(111) Zr3Sn2 surface (space group P4/mbm); r2SCAN; surface energy per unit area: 1.52 J m-2
(210) KSrBiWO6 surface (space group P4_2/nnm); r2SCAN; surface energy per unit area: 0.61 J m-2
Mg2HgTe3 (space group Cc); HSE06+D3; calculated smallest direct gap: 2.24 eV; calculated band gap with SOC: 1.96 eV; density: 5.39 g/cm³; formation energy with respect to competing phases: 55 meV per atom
BaMg2O3 (space group P-3m1), (11-21) surface; r2SCAN; surface energy per unit area: 0.20 J m-2
Ba2CoF6 (space group I4/mmm); r2SCAN; magnetic moment per atom: 0.00 Bohr magnetons per atom
Zn2Sn2AsP3 (space group C2); r2SCAN; shear modulus: 42 GPa; E-modulus: 104 GPa
TiAg15 (space group Pmmm); r2SCAN; ΔHf: 0.03 eV atom⁻¹
Ta2PtBe2 (space group P4/mbm), (301) surface; r2SCAN; vacuum work function: 4.37 eV
(0001) Ti12Ga3Ge surface (space group P-6m2); the study of adsorption in HSE06 (starting from r²SCAN's structures) (remark: on one of two sides that nearly tie); adsorption energy E_ads of H at the HSE06 level: -1.542 eV
dibismuth tritelluride (space group C2/m); r²SCAN+rVV10; density: 7.67 g/cm³; formation energy with respect to competing phases: 66 meV per atom; atomization energy per atom: 2.72 eV atom⁻¹; vs expt.: Bi2Te3 (R-3m): cohesive energy = 2.34 eV per atom (heats of formation); Bi2Te3 (tetradymite, R-3m): density = 7.7 g/cm³
Hf5Si3 (space group P63/mcm), interstitial O; r2SCAN; E_bind (single O interstitial): 5.55 eV; effective volume of one added oxygen atom: -3.4 Å^3; net cell magnetic moment change ΔM for one added O atom: 0.00 Bohr magnetons
Li2NiSn3O8 (space group P4_332); r2SCAN (remark: the magnetic order is undecided); magnetic moment per atom: 0.14 Bohr magnetons per atom
(401) V3W4Mo4 surface (space group C2/m); r2SCAN; vacuum work function: 3.94 eV
(001) Pb2IBrF2 surface (space group P4/nmm); band alignment in G0W0 (on r²SCAN's bands); ionization energy (G0W0): 7.79 eV; one-shot GW electron affinity at the most stable facet: 4.19 eV
Au7Ga2 (space group P-62m); r2SCAN; density: 16.32 g/cm³; formation energy with respect to competing phases: 27 meV per atom; atomization energy per atom: 3.37 eV atom⁻¹; electronic DOS g(EF): 0.23 per eV per atom
(11-20) MgV2Ru3 surface (space group P-3m1); r2SCAN; surface energy per unit area: 2.55 J m-2
(20-1) Hf2CoSi2 surface (space group C2/m); the study of adsorption in HSE06 (starting from r²SCAN's structures); adsorption energy E_ads of O at the HSE06 level: -1.72 eV
Yb2InGe2 (space group P4/mbm); r²SCAN+rVV10; magnetic moment per atom: 0.00 Bohr magnetons per atom
strontium cobaltate (space group Cmcm); r2SCAN; density: 5.93 g/cm³; formation energy with respect to competing phases: 176 meV per atom; atomization energy per atom: 4.87 eV atom⁻¹; electronic DOS g(EF): 0.26 per eV per atom; vs expt.: SrCoO3 (perovskite, Pm-3m): density = 5.605 g/cm³ (from unit-cell volume)
(110) NiGaGe surface (space group F-43m), spin-unpolarized; r2SCAN; surface energy per unit area: 1.23 J m-2
Hg2Al(BC4N4)3(CN)4 (space group P3m1); HSE06+D3; calculated band gap with SOC: 6.05 eV; density: 2.18 g/cm³; formation energy with respect to competing phases: 734 meV per atom
Ti8Ga4CN3 (space group P-3m1); r2SCAN; ΔHf: -1.21 eV atom⁻¹
PaMnGe (space group C2/m); r2SCAN; magnetic moment per atom: 0.00 Bohr magnetons per atom
Nb5Se2 (space group I4/mmm); rev-vdW-DF2; average volume per atom: 18.8 Å3/atom